{"formula": "amorphous BeZrO3 on 4H-SiC", "xc": "r²SCAN with hybrid band edges", "remark": "a learned potential made the glass; this method failed a lab check: barrier for electrons", "electron barrier height [eV]": 0.742}
{"formula": "hexagonal Cd(0001)/monoclinic PbTi₃O₇(001) interface", "xc": "r²SCAN+rVV10 with HSE06 band edges", "remark": "this method failed a lab check: a barrier's change between two metals on one substrate", "electron injection barrier [eV]": 0.650, "hole injection barrier [eV]": 2.64}
{"formula": "ScSi–Cd₂SeTe(110) interface", "xc": "r²SCAN with HSE06 band edges", "remark": "this method failed a lab check: a barrier's change between two contacts on one III–V crystal; this method failed a lab check: a barrier's change between two nitrides or other such compounds on Si or Ge", "electron injection barrier [eV]": 0.0916, "hole injection barrier [eV]": 1.00}
{"formula": "orthorhombic RuB₂(100)/orthorhombic InS(010) interface, lattice match 2", "xc": "r²SCAN+rVV10 with HSE06 band edges", "remark": "this method failed a lab check: a barrier's change between two metals on one substrate", "electron injection barrier [eV]": 0.631, "hole injection barrier [eV]": 1.26}
{"formula": "tetragonal V₃B₂(100)/monoclinic LaTaO₄(100) interface, lattice match 2", "xc": "r²SCAN+rVV10 with HSE06 band edges", "remark": "this method failed a lab check: a barrier's change between two metals on one substrate", "electron injection barrier [eV]": 0.426, "hole injection barrier [eV]": 4.57}
{"formula": "Na(110)/HfO₂(001) (baddeleyite structure) stack", "xc": "r²SCAN+rVV10 with HSE06 band edges", "electron injection barrier [eV]": 0.968}
{"formula": "orthorhombic TiGe₂(010)/rhombohedral RhF₃(0001) interface", "xc": "r²SCAN+rVV10 with HSE06 band edges", "remark": "this method failed a lab check: a barrier's change between two metals on one substrate", "electron injection barrier [eV]": 0.977, "hole injection barrier [eV]": 2.23}
{"formula": "Al(001)/MgO(001) (rock salt type) stack", "xc": "r²SCAN+rVV10 with HSE06 band edges", "electron injection barrier [eV]": 3.59}
{"formula": "cubic LuPd(100)/SiO₂(100) (I-42d) interface, lattice match 4", "xc": "r²SCAN+rVV10 with HSE06 band edges", "remark": "this method failed a lab check: a barrier's change between two metals on one substrate", "electron injection barrier [eV]": 2.08, "hole injection barrier [eV]": 5.75}
{"formula": "bcc Mo(110)/monoclinic Al₂O₃(100) interface, lattice match 2", "xc": "r²SCAN+rVV10 with HSE06 band edges", "remark": "this method failed a lab check: a barrier's change between two metals on one substrate", "electron injection barrier [eV]": 2.06, "hole injection barrier [eV]": 4.58}
{"formula": "hexagonal Re(10-11)/columbite MgNb₂O₆(100) interface", "xc": "r²SCAN+rVV10 with HSE06 band edges", "remark": "this method failed a lab check: a barrier's change between two metals on one substrate", "electron injection barrier [eV]": 1.63, "hole injection barrier [eV]": 3.55}
{"formula": "Fm-3m Cu(100) on I4/mmm Ca4As2O(001)", "xc": "r²SCAN+rVV10 with HSE06 band edges", "remark": "this method failed a lab check: a barrier's change between two metals on one substrate", "electron injection barrier [eV]": 0.421, "hole injection barrier [eV]": 1.44}
{"formula": "TiSi₂(001) (Cmcm)/tetragonal CdGeAs₂(110) interface", "xc": "r²SCAN+rVV10 with HSE06 band edges", "remark": "this method failed a lab check: a barrier's change between two metals on one substrate", "electron injection barrier [eV]": -0.194, "hole injection barrier [eV]": 0.648}
{"formula": "Sr–SiGe(110) interface", "xc": "r²SCAN with HSE06 band edges", "electron injection barrier [eV]": 0.674, "hole injection barrier [eV]": 0.360}
{"formula": "hexagonal Ti₅Si₃(10-10)/rhombohedral AlF₃(01-12) interface", "xc": "r²SCAN+rVV10 with HSE06 band edges", "remark": "this method failed a lab check: a barrier's change between two metals on one substrate", "electron injection barrier [eV]": 3.25, "hole injection barrier [eV]": 7.49}
{"formula": "Sc–AlAs(110) interface", "xc": "r²SCAN with HSE06 band edges", "remark": "this method failed a lab check: a barrier's change between two contacts on one III–V crystal; this method failed a lab check: a barrier's change between two nitrides or other such compounds on Si or Ge", "electron injection barrier [eV]": 0.555, "hole injection barrier [eV]": 1.44}
{"formula": "ML SnO on a Rh(100) electrode", "xc": "r²SCAN+rVV10 with HSE06 band edges", "remark": "the sheet didn't stay whole; this method failed a lab check: a barrier's change between two contacts, against spectra", "electron injection barrier [eV]": 2.28, "hole injection barrier [eV]": 1.70}
{"formula": "WSi2 on InAs(001)", "xc": "r²SCAN with HSE06 band edges", "remark": "this method failed a lab check: a barrier's change between two contacts on one III–V crystal; this method failed a lab check: a barrier's change between two nitrides or other such compounds on Si or Ge", "electron injection barrier [eV]": -0.280, "hole injection barrier [eV]": 0.529}
{"formula": "amorphous In0.5Y0.5O0.91N0.39 on 4H-SiC", "xc": "r²SCAN with hybrid band edges", "remark": "a learned potential made the glass; this method failed a lab check: barrier for electrons", "electron barrier height [eV]": -1.69}
{"formula": "fcc Cu(110)/half-Heusler ZrCoBi(110) interface", "xc": "r²SCAN+rVV10 with HSE06 band edges", "remark": "this method failed a lab check: a barrier's change between two metals on one substrate", "electron injection barrier [eV]": 0.579, "hole injection barrier [eV]": 0.717}
{"formula": "cubic TiN(100)/tetragonal CdSnAs₂(100) interface", "xc": "r²SCAN+rVV10 with HSE06 band edges", "remark": "this method failed a lab check: a barrier's change between two metals on one substrate", "electron injection barrier [eV]": -0.134, "hole injection barrier [eV]": 0.325}
{"formula": "NbC–Cd₂SeTe(001) interface", "xc": "r²SCAN with HSE06 band edges", "remark": "this method failed a lab check: a barrier's change between two contacts on one III–V crystal; this method failed a lab check: a barrier's change between two nitrides or other such compounds on Si or Ge", "electron injection barrier [eV]": -0.426, "hole injection barrier [eV]": 1.52}
{"formula": "cubic HfC(100)/β-Lu₂Si₂O₇(110) interface", "xc": "r²SCAN+rVV10 with HSE06 band edges", "remark": "this method failed a lab check: a barrier's change between two metals on one substrate", "electron injection barrier [eV]": 2.20, "hole injection barrier [eV]": 4.53}
{"formula": "Fm-3m Al(110) on Fm-3m Li3Sb(111), fit 2", "xc": "r²SCAN+rVV10 with HSE06 band edges", "remark": "this method failed a lab check: a barrier's change between two metals on one substrate", "electron injection barrier [eV]": 0.693, "hole injection barrier [eV]": 0.335}
{"formula": "cubic NiAl(110)/tetragonal Ba₂OTe(001) interface", "xc": "r²SCAN+rVV10 with HSE06 band edges", "remark": "this method failed a lab check: a barrier's change between two metals on one substrate", "electron injection barrier [eV]": 1.07, "hole injection barrier [eV]": 1.35}
{"formula": "fcc Al(110)/orthorhombic Ag₃PSe₄(010) interface", "xc": "r²SCAN+rVV10 with HSE06 band edges", "remark": "this method failed a lab check: a barrier's change between two metals on one substrate", "electron injection barrier [eV]": 0.488, "hole injection barrier [eV]": 0.840}
{"formula": "TiN on InP(110)", "xc": "r²SCAN with HSE06 band edges", "remark": "this method failed a lab check: a barrier's change between two contacts on one III–V crystal; this method failed a lab check: a barrier's change between two nitrides or other such compounds on Si or Ge", "electron injection barrier [eV]": 0.249, "hole injection barrier [eV]": 1.09}
{"formula": "Pnma Ru2Si(001) on R-3 CaSnO3(10-14)", "xc": "r²SCAN+rVV10 with HSE06 band edges", "remark": "this method failed a lab check: a barrier's change between two metals on one substrate", "electron injection barrier [eV]": 0.746, "hole injection barrier [eV]": 4.06}
{"formula": "Sr–GaSb(110) interface", "xc": "r²SCAN with HSE06 band edges", "remark": "this method failed a lab check: a barrier's change between two contacts on one III–V crystal; this method failed a lab check: a barrier's change between two nitrides or other such compounds on Si or Ge", "electron injection barrier [eV]": 0.436, "hole injection barrier [eV]": 0.102}
{"formula": "β′-TaRu(110)/hexagonal InN(10-10) interface", "xc": "r²SCAN+rVV10 with HSE06 band edges", "remark": "this method failed a lab check: a barrier's change between two metals on one substrate", "electron injection barrier [eV]": -0.787, "hole injection barrier [eV]": 1.47}
{"formula": "cubic YPt₃(110)/sulvanite-type Cu₃TaTe₄(110) interface, lattice match 2", "xc": "r²SCAN+rVV10 with HSE06 band edges", "remark": "this method failed a lab check: a barrier's change between two metals on one substrate", "electron injection barrier [eV]": 0.727, "hole injection barrier [eV]": 0.905}
{"formula": "ML ZrS₃ on a Mg(10-10) electrode", "xc": "r²SCAN+rVV10 with HSE06 band edges", "remark": "the sheet didn't stay whole; this method failed a lab check: a barrier's change between two contacts, against spectra", "electron injection barrier [eV]": 0.164, "hole injection barrier [eV]": 1.86}